Calculated properties

[PBE] molybdenum(IV) telluride, two-dimensional structure, -1% biaxial strain in its plane: ionization potential = 4.79 eV
[PBEsol] lead(II) selenite, two-dimensional structure, +3% biaxial strain in its plane: ionization potential = 6.02 eV
[PBE] Ge3Si3P4As2, sheet, +1% biaxial strain in its plane: ionization potential = 5.44 eV
[PBEsol] ordered InTe0.5Se0.5, two-dimensional structure, +2% biaxial strain in its plane: ionization potential = 5.24 eV
[r2SCAN] ordered Hf0.5Zr0.5Si0.5Ge0.5Te4, two-dimensional structure, +2% uniaxial strain along a shortest lattice vector (remark: doubtful): ionization potential = 5.09 eV
[WC] tin(II) oxide, two-dimensional structure: ionization potential = 5.48 eV
[PBEsol] GeSb2Se2Te2, two-dimensional structure, +1.5% biaxial strain in its plane (remark: doubtful): ionization potential = 5.83 eV
[PBE] ScSbSe2Te, two-dimensional structure, +0.5% biaxial strain in its plane (remark: doubtful): ionization potential = 4.62 eV
[PBE] Ge2PtS3Se3, two-dimensional structure, +0.5% biaxial strain in its plane (remark: doubtful): ionization potential = 5.57 eV
[PBEsol] ordered Hf0.5Zr0.5Se2, two-dimensional structure, +3% uniaxial strain along a shortest lattice vector, other dimensions held: ionization potential = 5.55 eV
[PBE] VSeTe, two-dimensional structure, on the lattice of MoSeTe: ionization potential = 5.14 eV
[r2SCAN] Bi2MgSe4, two-dimensional structure, on the lattice of MgIn2Se4: ionization potential = 5.08 eV
[rSCAN] Sn2S3Se, sheet, +2% biaxial strain in its plane (remark: doubtful): ionization potential = 6.76 eV
[PBE] zirconium disulphide, two-dimensional structure: ionization potential = 6.45 eV
[PBE] Ge2Bi3SbTe8, two-dimensional structure, +3% biaxial strain in its plane: ionization potential = 5.21 eV
[HSE06@PBE] zinc aluminate, two-dimensional structure: ionization potential = 6.21 eV
[rev-vdW-DF2] GeSb2Se4, two-dimensional structure, -1.5% biaxial strain in its plane (remark: doubtful): ionization potential = 5.70 eV
[r²SCAN+rVV10] H2FeO2, sheet, +0.5% biaxial strain in its plane: ionization potential = 1.31 eV
[HSE06@PBE] NbAlAs2Br2, two-dimensional structure, -0.8% biaxial strain in its plane (remark: doubtful): ionization potential = 5.42 eV
[r²SCAN+rVV10] TlI, sheet: ionization potential = 5.40 eV
[LDA] BiLiBr4, two-dimensional structure: ionization potential = 7.42 eV
[r2SCAN] dithallium selenide, two-dimensional structure: ionization potential = 4.41 eV
[PBE] ordered BiAsSe0.5TeS1.5, two-dimensional structure (remark: doubtful): ionization potential = 5.44 eV
[r²SCAN+D3(BJ)] Sn3BaO4, two-dimensional structure, on the lattice of PbSn3O4 (remark: doubtful): ionization potential = 5.81 eV